## the gas-phase dissociation BiOF⁺ → BiF⁺ + O
ωB97M-V//ωB97X-D3(BJ) results
remark: not checked against measurements
dissociation energy at 0 K: 1.98 eV

## the gas-phase dissociation MoClI → MoCl + I
ωB97M-V//ωB97X-D3(BJ) results
remark: not checked against measurements
bond dissociation energy at 0 K: 2.56 eV

## Al/Rh-terminated RhAl(110) with one Al atom 4.3 Å below the surface replaced by N, N relaxes off the site
BEEF-vdW on rescaled rev-vdW-DF2 geometries results
remark: the same calculation in rev-vdW-DF2 missed its lab check on pure metals
substitution energy (N taken from gaseous NH3 minus 3/2 H2, Al returned to solid Al): 5.85 eV

## alpha-BeO, H–H complex (H_i–H_i), charge 0, atom: Be with 1 H at 1.61 Å and 4 O at 1.62 to 1.72 Å, 1.6 Å from the defect
PBEsol ΔSCF on r²SCAN geometries results
remark: such values missed their lab check, which had only other elements
core-level Be 1s binding-energy shift (relative to the perfect crystal): 0.42 eV

## hydrogenated silicon-rich silicon nitride (SRN, a-SiN:H, H atomic fraction 13%) represented by Si52N56H16, reaction Si-N + H2O → Si-OH + H-N of one molecule with one Si-N bond, at one 1.81 Å bond picked for a low product, with the attacked Si bonded to 1 H, 2 N and 1 Si, and the leaving N to 3 Si at angles of 107° and 133° to the bond
rev-vdW-DF2 on r²SCAN+rVV10 geometries results
remark: the same calculation in r2SCAN+rVV10 missed its lab check on reaction energies; the glass is a bond-switching model; includes a lasting rearrangement of the glass
reaction energy (from the free gas and the empty glass, negative if favourable): -1.08 eV

## bare TiN(100), reaction GaCl3 → GaCl2* + Cl*, 1.16 nm² cell
rev-vdW-DF2//r²SCAN+rVV10 results
remark: r2SCAN+rVV10 missed its lab check on barriers; a higher saddle may lie on the way; other bonds change too; the saddle may be that of another motion
transition-state energy (relative to the separated reactants): -2.80 eV

## the gas-phase reaction SiCl2(NMe3) → SiCl2 + NMe3
a collision-limit estimate on ωB97M(2)//PBE0-D3(BJ) results
remark: not checked against measurements
log10 of an upper bound on the high-pressure rate constant in s⁻¹ (200 °C): 5.7
log10 of an upper bound on the high-pressure rate constant in s⁻¹ (300 °C): 7.9
log10 of an upper bound on the high-pressure rate constant in s⁻¹ (400 °C): 9.4

## Lu3Pd2Ga9 (space group Immm), r2SCAN structure, axes a < b < c
r2SCAN meta-GGA results
ballistic conductance per area (across the (111) plane): 0.225 ×10¹⁵ S/m²